(110) cubic ZrAu₂Ga surface [Fm3̄m], thickness t = 4.6 Å; PBEsol; density of states within about 0.2 eV of the Fermi energy 0.792 states/eV per atom
monoclinic CaIrGaAl [C2/m]; HSE06; density of states within about 0.2 eV of the Fermi energy 0.385 states/eV per atom
hexagonal Mg₃RuRh₂Sn₃ [P6̄2m], neutral Mgᵢ defect, 27-atom cell, chemical potentials of the pure elements; MACE-MPA-0 (machine-learned potential); energy of formation 1.65 eV
HfFe2Ni3 [Imm2]; PBEsol; formation enthalpy -0.23 eV/atom
CrIr5 [Amm2], (110) surface, 4.6 Å film; PBEsol+DMFT; largest persistent d-electron local moment in the paramagnet 1.294 μB; maximum instantaneous local moment of a d shell 2.502 μB; mass enhancement m*/m 1.269
hexagonal Co₃Pd₂ [P6₃/mmc]; TM; density of states within about 0.4 eV of the Fermi energy 0.890 states/eV per atom; spin polarisation near the Fermi level -64.11 %; highest spin magnetic moment among all atomic sites 1.982 μB
(100) orthorhombic BaRu₂Ge₂ surface [Fddd], thickness t = 9.5 Å; HSE06; electron work function 3.84 eV
rhombohedral Mg₄Au₃As [R3̄m]; PET-MAD-S 1.6 (machine-learned potential); formation enthalpy -0.54 eV/atom
LaMn2Al2C [P4/mmm], neutral La vacancy, 24-atom cell; PBEsol (remark: doubtful); M_tot per cell 7.753 μB
BaAl2O4 [P6322]; TPSS; theoretical largest Eg near the Fermi energy 4.436 eV; theoretical energy separation between the highest filled and lowest empty states 4.436 eV; vs observed: BaAl2O4 (P63): band gap = 5.8 eV (approximate)
monoclinic ordered Sn₀.₂Ge₀.₈S₀.₄Te₀.₆ [Cm], neutral V_{Ge} defect (site 1 of 4), 30-atom cell, chemical potentials of the pure elements; MS0 (remark: doubtful: it includes the strain energy of another functional's geometry); energy of formation -0.05 eV
cubic V₆RhCu [Pm3̄], neutral Cᵢ defect, periodic cell with 32 atoms; r2SCAN+D3(BJ); density of states within about 0.4 eV of the Fermi energy 0.992 states/eV per atom
orthorhombic Ni₅Al₃ [Cmmm], Fe_{Al} defect (next to 4 Al and 8 Ni), 1 in every 12 substituted; PBEsol+DMFT; largest persistent d-electron local moment in the paramagnet 2.387 μB; maximum instantaneous local moment of a d shell 2.627 μB
(100) orthorhombic MgPtPd₄ surface [Cmmm], thickness t = 5.9 Å; PBEsol; density of states within about 0.2 eV of the Fermi energy 1.214 states/eV per atom
trigonal RuCoCu₂Al₆ [P3m1], neutral Hᵢ defect, 30-atom cell, chemical potentials of the pure elements; OFR2 (remark: doubtful: it includes the strain energy of another functional's geometry); energy of formation 0.03 eV
monoclinic CsNaCuP [P2₁/m], Si_{P} defect, 1 in every 8 substituted; r2SCAN+rVV10; ΔE_sub 2.21 eV